First-principles data

## clean amorphous HfO2, reaction C4H9S* → C4H8 + S* + H* at a full inhibitor layer of butanethiol (bound by BuSH → C4H9S* + H*; 0.8 per nm²), 1.19 nm² cell
transition-state theory on ωB97M-V//r²SCAN+rVV10 results
remark: r2SCAN+rVV10 missed its lab check on layers' densities and losses; one patch of a glass that a learned potential made
Arrhenius activation energy of the forward reaction (250 °C): 2.70 eV
log10 of the rate constant of the forward reaction in s⁻¹ (250 °C): -12.5
log10 of the reverse rate constant in s⁻¹ (250 °C): -7.9
Arrhenius activation energy of desorption of the gaseous product (250 °C): 0.49 eV
log10 of the rate constant of desorption of the gaseous product in s⁻¹ (250 °C): 11.6